Calculated properties

| Crystal | Space group | System | Theory | Nearest-neighbour Sn–F distance, charge state +1 [Å] | tin displacement from the lattice site in the +1 charge state [Å] | Nearest-neighbour Sn–F distance, charge state 0 [Å] | tin displacement from the lattice site in the 0 charge state [Å] | Nearest-neighbour Sn–F distance, charge state -1 [Å] | tin displacement from the lattice site in the -1 charge state [Å] |
|---|---|---|---|---|---|---|---|---|---|
| alpha-AlF3 | R-3c | Sn on Al's site | HSE06 | 1.94 | 0.00 | 2.08 | 0.02 | 2.21 | 0.36 |